Computed values

| Crystal | Functional | Result |
|---|---|---|
| O/Mo(1 ML)/Re(0001) | BEEF-vdW (VASP, spin orbit: False) | adsorption energy E_ads of O at 1/4 monolayer -3.88 eV; perpendicular stretch frequency ν⊥ of O adatoms at 1/4 ML 490 cm-1 |
| reaction in which SnCl2 inserts into the bond between H3Si and SiH3 | ωB97M-V (Psi4) | insertion TS energy relative to isolated reactants 154.83 kJ mol⁻¹ |